DD-RSH-CAM gives B incorporated on the In sublattice in monoclinic InAl7N8 (Cm) (alloy with ordered site occupancies) an emission width at 300 K (electron capture at charge +1) of 0.74 eV.